IrNiCuAl, (110) film, about 8 Å thick, with Pt for the outermost Al; DFT (r2SCAN); near-Fermi-level density of states (DOS, window half-width ≈ 0.2 eV) 0.961 states/eV per atom
Hf1 Ni6 Si4 (P-6m2, No. 187); r2SCAN+rVV10 (remark: doubtful: the average over energy may be far from the value at the Fermi level itself, and can even change the other way); near-Fermi-level density of states (DOS, window half-width ≈ 0.4 eV) 0.451 states/eV per atom
ordered K0.5Na0.5C (Pnma, No. 62), (0 1 0) slab, 8.2-Å-thick slab; DFT-PBEsol; conduction band minimum below the vacuum level 1.05 eV
Mg1 Pd4 Sn2 Y1 (R-3m, No. 166), (11-20) slab, 9.2-Å-thick slab; r2SCAN+D3(BJ)-ATM; work function φ 3.89 eV